According to rev-vdW-DF2, atomic N adsorbed on Cu(100), with half a layer of Cl in fourfold hollows (c(2×2)) (surface coverage 0.99 /nm²) has a d<sub>min</sub>(N_ads-Cu_surf) of 1.90 angstrom.